Simulation summary

With Stillinger-Weber (force field), we obtain for Cd$_{2}$HgSTe$_{2}$ (I-4m2) a mean atomic volume of 30.6 Å^3/atom.